When ordered CsLiPS3 in C2/m is calculated with HSE06, the calculated band gap is 3.65 eV.